Computed values

Task: estimate the r2SCAN+D3(BJ) result for C8H28F6N2O4V2 in P-1 (at 2 GPa).
Answer: softest optical mode frequency at q = 0 (negative if unstable) 50.85 1/cm

Q: What does r2SCAN+rVV10 give for Ag2Au5Fe in I4/mmm, No. 139?
A: The softest optical mode frequency at q = 0 (negative if unstable) is 54.29 1/cm.

Q: What does PBEsol give for CdCu2SiSe4 in I-42m, No. 121?
A: The softest optical mode frequency at q = 0 (negative if unstable) is 43.40 1/cm.

Q: What does PBEsol give for AlGaInSb3 in P3m1, No. 156?
A: The softest optical mode frequency at q = 0 (negative if unstable) is 33.29 1/cm.

Q: What does PET-OMat-S (machine-learned potential) give for YPdSi in P63/mmc?
A: The softest optical mode frequency at q = 0 (negative if unstable) is -34.03 1/cm.

Task: estimate the MEAM (force field) result for Co7Pd in P-6m2.
Answer: softest optical mode frequency at q = 0 (negative if unstable) 127.9 1/cm

Task: estimate the PBEsol result for MnCoZn2 in I4/mmm.
Answer: softest optical mode frequency at q = 0 (negative if unstable) 180.5 1/cm

Task: estimate the PBEsol result for Mg2TiAl in P4/mmm.
Answer: softest optical mode frequency at q = 0 (negative if unstable) 222.6 1/cm

Q: What does PET-OMat-S (machine-learned potential) give for CrMn2Fe in Fm-3m?
A: The softest optical mode frequency at q = 0 (negative if unstable) is 220.7 1/cm.

Q: What does PET-OMAD-S (machine-learned potential) give for Tl4Na4As3P in P1, No. 1?
A: The softest optical mode frequency at q = 0 (negative if unstable) is 22.71 1/cm.

Q: What does PET-OMAD-S (machine-learned potential) give for KYSrSe3 in Cmcm, No. 63?
A: The softest optical mode frequency at q = 0 (negative if unstable) is 40.26 1/cm.

Q: What does PET-OMat-S (machine-learned potential) give for Ag2CoSc3 in Cmmm, No. 65?
A: The softest optical mode frequency at q = 0 (negative if unstable) is 54.67 1/cm.

Q: What does PET-OMat-S (machine-learned potential) give for Mn6CN2 in P-31m, No. 162?
A: The softest optical mode frequency at q = 0 (negative if unstable) is 164.9 1/cm.

Q: What does PBEsol give for Fe2In3 in P-3m1?
A: The softest optical mode frequency at q = 0 (negative if unstable) is 84.73 1/cm.

Q: What does PBEsol give for PtTiSi in P6_3mc, No. 186?
A: The softest optical mode frequency at q = 0 (negative if unstable) is 96.19 1/cm.

Task: estimate the r²SCAN result for Rh2YB2C in I4/mmm, No. 139 (under 20 GPa).
Answer: softest optical mode frequency at q = 0 (negative if unstable) 121.2 1/cm